DFT results

compound, space group, case, functional, "resistivity–mean free path product, constant-λ approximation [×10⁻¹⁶ Ω m²]"
cubic Pt₃Ga₇, Im3̄m, r2SCAN lattice parameters and atomic positions, DFT (r2SCAN), 17.5